Computed values

Q: What does r2SCAN+U give for CrPaOsO6 (#163)?
A: The Vzz(Cr) is -0.67 ×10²¹ V/m², the Cr quadrupolar asymmetry parameter ηQ is 0.03, the absolute value of the nuclear quadrupole coupling constant of chromium is 2.44 MHz, the maximum chromium nuclear quadrupole resonance (NQR) frequency is 1.22 MHz, the Vzz(O) is 7.80 ×10²¹ V/m² and the O quadrupolar asymmetry parameter ηQ is 0.39.

Q: What does DFT (r2SCAN) give for Ce2SbON (#119)?
A: The Vzz(Sb) is -9.75 ×10²¹ V/m², the Sb quadrupolar asymmetry parameter ηQ is 0.00, the absolute value of the nuclear quadrupole coupling constant of antimony is 128 MHz, the maximum antimony nuclear quadrupole resonance (NQR) frequency is 38.4 MHz, the Vzz(O) is 0.29 ×10²¹ V/m² and the O quadrupolar asymmetry parameter ηQ is 0.00.